{"formula": "In3GaP4", "sg": "P-43m", "xc": "PBEsol", "D_calc [g/cc]": 4.659, "average nearest-neighbor distance ⟨dNN⟩ [angstrom]": 2.443, "unit cell dimension a [angstrom]": 5.767, "average nearest-neighbor distance at the 4-coordinate In site [angstrom]": 2.536}